DFT results

Ta(NtBu)(NEt2)3 adsorbed on amorphous Al2O3 with 7.2 OH per nm², coverage 0.45 per nm², reacted: TaC16H41N4 (with H2 from the surface, on O); ωB97M-V//r²SCAN+rVV10 (remark: not checked against measurements; one small patch, and a learned potential made the glass; the surface is metastable, as it has a lower form; other products may be lower); reactive adsorption energy from the gas (negative if exothermic): -2.30 eV
butanal adsorbed on amorphous SiO2 with 4.1 F per nm², coverage 0.69 per nm², reacted: its O on 1 Si, 1 of its C on 1 O, inserted into a surface bond, and in the surface 1 Si-O bond opened; HSE06-D3//r²SCAN+rVV10 (remark: not checked against measurements; one small patch, and a learned potential made the glass; the surface is metastable, as it has a lower form; other products may be lower); reactive adsorption energy from the gas (negative if exothermic): -1.27 eV
N2O on the bare (001) surface of TiSi2 in the C54 structure, coverage 0.64 per nm², reacted: split into N2 (on Ti) and O (on Si and Ti), 1 N-O bond opened; rev-vdW-DF2 (remark: not checked against measurements; the thin slab distorts; the surface is metastable, as it has a lower form; other products may be lower); reactive adsorption energy from the gas (negative if exothermic): -5.14 eV
H2O adsorbed on bare monoclinic HfO2(-111), coverage 0.76 per nm², reacted: split into OH (on Hf) and H (on O), 1 O-H bond opened; HSE06-D3//r²SCAN+rVV10 (remark: other products may be lower); reactive adsorption energy from the gas (negative if exothermic): -1.59 eV
N2O adsorbed on bare Ru(0001), coverage 0.99 per nm², reacted: split into N2 (on Ru) and O (on Ru), 1 N-O bond opened; r²SCAN+rVV10 (remark: this method missed its lab check; other products may be lower); reactive adsorption energy from the gas (negative if exothermic): -4.36 eV
HBr adsorbed on hydroxylated monoclinic ZrO2(-111) with 4.5 × 10¹⁴ bridging OH per cm², coverage 0.75 per nm², reacted: split into Br (on Zr) and H (on O), 1 Br-H bond opened; ωB97M-V//r²SCAN+rVV10 (remark: not checked against measurements; other products may be lower); reactive adsorption energy from the gas (negative if exothermic): -1.92 eV
InMe3 adsorbed on bare Mo(110), coverage 0.89 per nm², reacted: split into InCH3 (on Mo) and 2 × CH3 (on Mo), 2 In-C bonds opened; vdW-DF2 (remark: the same calculation in r2SCAN+rVV10 missed its lab check; other products may be lower); reactive adsorption energy from the gas (negative if exothermic): -2.66 eV
Ge(100)-(2×1) with one OH and one H on each dimer (OH all on the same side of the row) and adsorbed CO, coverage 0.78 per nm², reacted: CHO2 (with OH from the surface, on Ge); HSE06-D3//r²SCAN+rVV10 (remark: not checked against measurements; other products may be lower); reactive adsorption energy from the gas (negative if exothermic): -1.15 eV
NH3 adsorbed on zinc-blende ZnS(110), with one H2S for each top Zn, a third of them split into SH and H, coverage 0.82 per nm², reacted: NH4 (with H from the surface, unbound); rev-vdW-DF2//r²SCAN+rVV10 (remark: not checked against measurements; the surface is metastable, as it has a lower form; other products may be lower); reactive adsorption energy from the gas (negative if exothermic): -0.88 eV
O3 on clean In0.5Ga0.5As(110), coverage 0.69 per nm², reacted: split into O2 (on As and Ga) and O (on As and Ga), 1 O-O bond opened; r²SCAN+rVV10 (remark: this method missed its lab check; the alloy is an ordered stand-in; other products may be lower); reactive adsorption energy from the gas (negative if exothermic): -4.82 eV
AlHMe2 adsorbed on bare Ir(111), coverage 0.98 per nm², reacted: split into AlCH3 (on Ir), H (on Ir) and CH3 (on Ir), 1 Al-H and 1 Al-C bonds opened; vdW-DF2 (remark: the same calculation in r2SCAN+rVV10 missed its lab check; counts from the monomer, though the vapour can be largely dimers; other products may be lower); reactive adsorption energy from the gas (negative if exothermic): -2.53 eV
HfCl4 on 1 ML F-capped Si(111) (one F atop each top Si), coverage 0.87 per nm², reacted: split into HfFCl3 (with F from the surface, on F) and Cl (on Si), 1 Hf-Cl bond opened; r²SCAN+rVV10 (remark: not checked against measurements; an idealized termination; other products may be lower); reactive adsorption energy from the gas (negative if exothermic): -0.49 eV